According to r2SCAN, ThTlAuSeS₂ (Cmcm, No. 63) (remark: doubtful: it includes the strain energy of another functional's geometry) has a mixing enthalpy with respect to Cmcm ThTlAuSe₃ and Cmcm ThTlAuS₃ of 1.452 meV per atom.